Formula  Symmetry  System  Method  Remark  Result
K2H2Se  C2/c  on the lattice of K2H2Te  PBEsol  without LO-TO splitting  highest Γ-point phonon frequency 4025 1/cm
InAlN2  R-3m  +2.4% biaxial strain in the (0001) plane  PBEsol  doubtful  isotropic average of the lattice thermal conductivity tensor at 300 K 7.537 W/mK; basal-plane (⊥ c) lattice thermal conductivity at T = 300 K 6.911 W/mK; lattice thermal conductivity parallel to c (300 K) 8.790 W/mK; κ_l,avg (300 K, no isotope scattering) 7.542 W/mK
CdGePSb  I212121  using the CdGePAs cell parameters  LC-ωPBE  -  theoretical band-gap energy 5.06 eV
RbSeO4  P-1  -  HISS  -  frequency of the lowest Γ-point optical mode (negative values denote imaginary frequencies) 48.23 1/cm
AgNaF2  P21/m  +2% axial strain in the [100] direction  G0W0+BSE  -  binding energy of the first direct exciton 1.341 eV; E_X (lowest bright state) 3.163 eV; 589 nm refractive index with excitonic contributions included 1.656
Ti2N2Se  P-3m1  using the Zr2N2Se cell parameters  r2SCAN  -  electronic density of states near the Fermi level (within about 0.2 eV) 0.232 states/eV per atom
Ge2BiGaTe5  Cm  -  MACE-MPA-0 (machine-learned potential)  -  frequency of the lowest Γ-point optical mode (negative values denote imaginary frequencies) -95.28 1/cm
Sr2Mg2SiGe  P4mm  -  r2SCAN  -  theoretical band-gap energy 0.00 eV
TiAs2O6Br2  P-3  -  HSE06+D3(BJ)  doubtful: the cells may differ in a second way, such as a distortion that only some of them made, so their differences needn't come from the stated change; without LO-TO splitting  highest Γ-point phonon frequency 1018 1/cm
Ba3Pd3Zn3Ga2Si  Cm  -  PET-OMAD-S (machine-learned potential)  -  G_VRH 19.62 GPa; VRH-averaged elastic modulus E 52.12 GPa; max. Γ phonon freq. (computed cell) 303.6 1/cm; energy relative to the composition-weighted average of BaPdZnGa and BaPdZnSi in their R3m forms -0.791 meV/atom; VRH Poisson's ratio 0.328; polycrystalline longitudinal sound velocity 3.450 km s⁻¹
chromium gallium carbide  R3m  -  MACE-MPA-0 (machine-learned potential)  -  ΔE_f -0.17 eV per atom
SrCdO2  Pnma  -  MACE-MPA-0 (machine-learned potential)  -  volume 15.7 Å^3/atom
Al2SbBi  I-42d  -  LDA  -  frequency of the lowest Γ-point optical mode (negative values denote imaginary frequencies) 51.73 1/cm
Zn4MgS3Se2  R3m  -  PBEsol+D3(BJ)  -  volume 21.1 Å^3/atom
TiGeO4  I-4m2  -  RPA@r²SCAN  -  ΔE_f -2.47 eV per atom
Cu2TiPt  Cmmm  -  HISS  -  frequency of the lowest Γ-point optical mode (negative values denote imaginary frequencies) 105.1 1/cm
Bi2CaSrF10  C2  -  HSE06+BSE  -  binding energy of the first direct exciton 1.135 eV; E_X (lowest bright state) 4.915 eV; 589 nm refractive index with excitonic contributions included 1.832
CuCdOS  P4/nmm  -  PBEsol+DMFT  -  maximum long-time d-shell magnetic moment in the paramagnetic phase 0.723 μB; max. d-shell μ_inst 0.881 μB
MgCs2I4  I4/mmm  -  G0W0+BSE  -  binding energy of the first direct exciton 0.680 eV; E_X (lowest bright state) 4.468 eV; 589 nm refractive index with excitonic contributions included 1.907
In2BP3  I-4m2  -  AM05  doubtful: the gap is so narrow that the bands may be inverted  electron effective mass 0.28 m_e
Pb4HgSTe4  R3m  -  r2SCAN  -  ΔE_f -0.42 eV per atom
NbMoVS6  Cm  under biaxial strain of -1% in the (001) plane  LDA  -  electronic density of states near the Fermi level (within about 0.2 eV) 0.372 states/eV per atom; strain energy E_s 2.637 meV/atom; ⟨σ_∥⟩ (tension positive) -2.804 GPa
ScYRb2Se4  P2/m  +2.4% [001] uniaxial strain, lateral dimensions fixed  PBEsol  -  static dielectric constant ε_0 15.0
AgGaPH  P3m1  -  PBEsol  -  frequency of the lowest Γ-point optical mode (negative values denote imaginary frequencies) -56.17 1/cm